ordered Sc₀.₅Ga₀.₂₅Al₀.₂₅N (Pm), neutral Al_Sc (site 1 of 2), cell size N_atoms = 32 by DD-r2SCANH → calculated widest gap near the Fermi level 4.334 eV, calculated gap between filled and empty levels 4.334 eV
MoRu₄Ni₃ (Pmm2) by AM05 → volume 12 Å³/atom
CuGaSnSiO6 (R3) by MACE-MPA-0 (machine-learned potential) → volume 11 Å³/atom
Ba₂SiSSe₃ (P2₁/m), neutral V_Ba (11-fold site), relative to the pure elements, supercell of 28 atoms by PBEsol+D3(BJ) (remark: doubtful: it includes the strain energy of another functional's geometry) → formation energy 7.2 eV
ordered MgSn₀.₅Si₀.₅P₂ (I4̄), (1 0 0)-oriented surface, t_film = 5.8 Å by r2SCAN+rVV10 → calculated smallest direct gap 1.340 eV
KLiS (P63/mmc), (11-20) surface, 8.3 Å film by DFT-r2SCAN → ionization potential 4.3 eV
ScZr2Au6 (C2/m), (100) surface, 8.6 Å film by DFT-PBEsol → calculated band gap 0.0 eV
Cr₂Al (P3̄m1), (101̄0)-oriented surface, t_film = 10.5 Å by DFT-PBEsol → magnetic moment 0.3 μB/atom
Ag2W2O7 (P-1) by DD-PBE0+SOC → calculated widest gap near the Fermi level 3.135 eV, calculated gap between filled and empty levels 3.135 eV
MgSn₂ (R32), Mn_Mg, site fraction 1/8 by BEEF-vdW (remark: doubtful: it includes the strain energy of another functional's geometry) → substitution energy 0.9 eV
NbMoS₃Se (Pm) by rVV10 (remark: without LO-TO splitting) → highest zone-center phonon 368 cm-1
Mg₂HgSe₃ (Cc) by MACE-MPA-0 (machine-learned potential) (remark: without LO-TO splitting) → highest zone-center phonon 266 cm-1
BSF (Amm2) by HSE06+D3(BJ) → calculated widest gap near the Fermi level 3.583 eV, calculated gap between filled and empty levels 3.583 eV
NaLi2MoO3F3 (R3) by DFT-PBEsol → bulk modulus 54 GPa
BaCu₃O₄ (Cmmm), Sn_Cu (site 2 of 2), site fraction 1/12 by DFT-PBEsol (remark: doubtful: the moment doesn't fit the electron count, so bands are partly filled on this k-mesh) → density of states within about 0.4 eV of the Fermi level 0.348 states/eV per atom, spin polarisation near the Fermi level -1.72 %, net spin moment of the cell 1.256 μB, largest spin moment on one atom 0.418 μB
ordered HfPt₆Al₀.₅Ga₀.₅ (I4/mmm) by TM → formation energy -0.8 eV/atom
Y₂RuNi₃Ga₄ (P4̄m2), neutral Ru_Y, relative to the pure elements, supercell of 30 atoms by DFT-r2SCAN → formation energy 4.0 eV
Ca₄PAsBr₂ (P2/m), Cl_Br (site 2 of 2), site fraction 1/8 by DFT-PBEsol → calculated widest gap near the Fermi level 1.288 eV, calculated gap between filled and empty levels 1.288 eV
AuInSSe (Cm) by DFT-PBEsol → elastic Debye temperature 144.4 K
ordered RbO₂I₀.₂₅Cl₀.₇₅ (Imm2) by MACE-MPA-0 (machine-learned potential) → transverse speed of sound in a polycrystal 1.628 km/s, elastic Debye temperature 191.8 K
RbCaCl₃ (R3c), (112̄0)-oriented surface, t_film = 11.3 Å by DFT-HSE06 → electron affinity 1.9 eV
Ta₂Pt₉Ni (P4/mmm), neutral V_Ta, relative to the pure elements, supercell of 24 atoms by SevenNet-0 (machine-learned potential) → formation energy 3.0 eV
IrCo (P6̄m2), (112̄0)-oriented surface, t_film = 4.0 Å by DFT-HSE06 → calculated band gap 0.0 eV
Ti₃AlO (Cmcm), (1 1 0)-oriented surface, t_film = 5.8 Å by HSEsol → density of states within about 0.2 eV of the Fermi level 0.548 states/eV per atom
half-Heusler LiGaSi, Al_Ga, site fraction 1/16 by revPBE0 → calculated widest gap near the Fermi level 1.221 eV, calculated gap between filled and empty levels 1.221 eV
LiBaInCl₆ (P312), Se_Cl, dopant: Se, 16.7% by WC → net spin moment of the cell 1 μB, largest spin moment on one atom 0.512 μB
Zr₃Ni₄SiGe₃ (Imm2) by DFT-r2SCAN → volume 15 Å³/atom
Sr₂HgAsSb (Cmc2₁), (1 0 0)-oriented surface, t_film = 6.9 Å by sX-LDA → ionization potential 4.3 eV
Rb₂NaAlH₆ (Fm3̄m), neutral V_Na, cell size N_atoms = 40 by DFT-r2SCAN → mean outward shift of the defect site's first shell of neighbours 0.073 Å, largest shift of a host atom 0.095 Å
MnPd₁₄Ga (P4/mmm), neutral Nᵢ, relative to the pure elements, supercell of 32 atoms by DFT-HSE06 (remark: doubtful: it includes the strain energy of another functional's geometry) → formation energy 2.1 eV
ordered ThPbI₀.₅Br₅.₅ (P1) by DFT-r2SCAN (remark: doubtful) → electron effective mass 1.28 m_e
TiAl5 (C2/m), (010) surface, 12.8 Å film by DFT-HSE06 (remark: doubtful: it includes the strain energy of another functional's geometry) → surface energy 0.8 J/m2